{"compound": "RuAl", "space_group": "Pm-3m, #221", "system": "atomic oxygen adsorbed on the (110) surface, unreconstructed vicinal (5 4 -1), [1-11] step edges, 10.9 Å wide terraces, linear coverage of one O per 10.3 Å of step, step site bonded to edge atoms 1 Al + 1 Ru and terrace atoms 1 Ru", "method": "r2SCAN+rVV10 on rescaled PBEsol geometries", "remark": "not checked against measurements; run without spin, though a magnetic state may lie lower", "energy relative to the most stable terrace site [eV]": -0.06}